DFT results

amorphous InGaZnO4 (cooled at 3 K/ps), Ga atom (neighbours O at 1.81, 1.84 and 1.92 Å; H at 1.64 Å; nearest metal Zn at 3.05 Å; 1.64 Å from the defect) at an O vacancy holding two H (charge 0; as two H on metals; the missing O was bonded to 1 In, 1 Ga and 2 Zn; nearest metals Ga at 1.9 Å, Zn at 2.2 Å, In at 2.4 Å, Zn at 2.5 Å and Ga at 3.5 Å) | r²SCAN (remark: not checked against measurements; a learned potential made the glass; with the core hole its sign may differ) | initial-state Ga 1s binding-energy shift (relative to its element's mean in the defect-free film): 0.15 eV | initial-state Ga 1s binding-energy shift (relative to the same atom without the defect): 0.27 eV